DFT results

According to MACE-MPA-0 (machine-learned potential), Ba3Sr2CaPd3Ag3 (C2) (+2% biaxial strain in the (100) plane) has a strain energy Es of 3.992 meV atom⁻¹ and a direction-averaged in-plane stress σip (positive for tension) of 0.972 GPa.
At the PBEsol level, Al4NAs3 (No. 38) (under 4 GPa pressure) shows a near-Fermi-level density of states (DOS, window half-width ≈ 0.2 eV) of 0.132 states/eV per atom.
According to HSE06, Al3Ag3Co2 (No. 123) has a near-Fermi-level density of states (DOS, window half-width ≈ 0.2 eV) of 0.221 states/eV per atom, a spin polarization near the Fermi level of -3.58 % and a max. atomic spin moment ms of 1.582 Bohr magnetons.
At the HSE06+D3 level, LaFBr2 (No. 194) (in the LaFI2 lattice) shows a theoretical Eg^dir of 5.433 eV.
According to HSE06, In4Ag5Ni (No. 12) has a theoretical band gap Eg of 0.00 eV.
At the r2SCAN level, Zr3HfP4 (No. 164) shows a mean atomic volume of 18.5 Å3/atom.
According to PBEsol, InHf4C3 (No. 194) has a near-Fermi-level density of states (DOS, window half-width ≈ 0.4 eV) of 0.215 states/eV per atom.
According to SevenNet-l3i5 (machine-learned potential), Rb2CrCl2Br2 (I4/mmm) has a ΔEf of -1.52 eV per atom.